Compound & Symmetry & Case & Method & Result \\
\hline
molybdenum & #229 & Mg on Mo's site at the 1/2⟨111⟩ screw dislocation, slip vector 1/2⟨111⟩, line sense along ⟨111⟩, one defect per 8.1 Å of dislocation length & DFT (PBEsol) & bulk value of the shortest Mg bond length 2.76 Å; Lowdin charge of Mg, bulk 1.17 e \\
gallium arsenide & #216 & Mg on Ga's site at the As core of the 30° Shockley partial, Burgers vector 1/6⟨112⟩, line along ⟨110⟩, glide plane (111), core structure: glide set, with its core atoms paired along the line, one defect per 16.0 Å of line & DFT (r2SCAN) & nearest-neighbor distance of Mg in bulk, q = -1 2.54 Å; q_Löwdin(Mg), bulk, defect charge -1 1.43 e \\